compound; space group; system; functional; remark; result; expt.
CoPRuS; Pmn21, orthorhombic; spin polarisation off; r²SCAN; -; V/N 13.2 Å3/atom; -
Ge3Ir2Te3; R-3, rhombohedral; temperature: 300, bands: hse06, carriers: holes, doping: 19; strained cells' stresses (r2SCAN+rVV10); -; longitudinal modulus CL as entered in AMSET 205 GPa; -
α-GeS; -; -; r2SCAN+rVV10; -; "ρ_calc 4.12 g/cm³; E_hull (compound itself excluded from the hull) 20 meV/atom; cohesive energy per atom 3.85 eV/atom"; density = 4.24 g/cm³ (orthorhombic), cohesive energy = 715 kJ/mol (heats of formation)
As4BrRb3Zn4; P4/mmm, tetragonal; -; r²SCAN; -; line resistivity at 8 nm linewidth and 300 K (square cross-section, r2SCAN) 30.9 micro-ohm cm; -
Cs2Pt3SnTe6; R-3m; -; r2SCAN+rVV10; -; calculated minimum direct band gap 0.26 eV; -
CdGeAs2; Pna21; wavelength: 850, thickness: 800, diameter: 10, bias: 2.8, gap: HSE06, bands: hse06; AMSET (on HSE06's bands); -; "electron mobility in the photodiode 6868.3 cm²/Vs; photodiode hole mobility μh 450.7 cm²/Vs"; -
CuMn3Te4; P-43m; double counting: fixed, bands: r2scan, kelvin: 600, wavelength: 5000; r2SCAN+DMFT at 600 K with no U on the anions and a fixed double counting; -; "energy gap of the paramagnetic phase in the DMFT optical-response calculation 0.0 eV; DMFT reflectance at 5000 nm 71 %; DMFT absorption coefficient at 5000 nm 14.4 per μm; ratio of DMFT to DFT optical spectral weight up to 0.5 eV 48 %; solar-weighted absorptance of a smooth, flat surface from dynamical mean-field theory 66 %; T_vis of a 10 nm metal film from DMFT 50 %"; -
Ag3I5TeZr; Cm, monoclinic; -; r2SCAN+rVV10; -; "ρ_calc 5.67 g/cm³; E_hull (compound itself excluded from the hull) 78 meV/atom; cohesive energy per atom 3.06 eV/atom"; -
BiS3Sc; Pnma, orthorhombic; -; r²SCAN; -; εs 49.9; -
Sc3SeTe; P63mc, hexagonal; -; r²SCAN; the magnetic order is undecided; "maximum atomic magnetic moment μ_max 0.19 μB; spontaneous magnetization 0.00 T; unsigned degree of spin polarisation at EF 0.00 %; min(E_non-FM) − EFM -1 meV per magnetic atom"; -
Li2CuBi; F-43m; (331) surface; r²SCAN; -; surface energy σ 0.50 J m⁻²; -
TlGaAl2As4; I-42m; -; r2SCAN+rVV10; -; bulk modulus K 69 GPa; -